{"formula": "ordered Hf0.5Zr0.5WN2O2", "sg": "P1", "xc": "DFT (PBEsol)", "mean distance from Zr to its 7 nearest neighbours [Å]": 2.164}